Q: What does r2SCAN meta-GGA give for MgNpO6Ra2 in Fm-3m?
A: The CBM effective mass is 29.00 m₀.